{"formula": "amorphous InGaZnO4 of low density (5.24 g/cm³)", "case": "Ga atom (bonded to 4 O; 3.94 Å from the defect) at interstitial H (charge -1; as H on metal; nearest metals Ga at 1.5 Å, Ga at 2.8 Å, Zn at 3.0 Å, Ga at 3.1 Å and Zn at 3.7 Å)", "xc": "r²SCAN", "remark": "not checked against measurements; a learned potential made the glass; usually not the lowest form at this charge; without the cell's charged background, about 0.2 eV higher per unit of positive charge; with the core hole its sign may differ", "Ga 1s binding energy shift without final-state effects, relative to the Ga average in the defect-free film [eV]": -0.01, "ΔEB(Ga 1s, initial state) with respect to the same site in the defect-free cell [eV]": -0.05}